Simulation summary

HfCaH6 in C2/m, monoclinic by DFT-LDA → mean distance from the Ca site to its 8 nearest neighbours 2.202 Å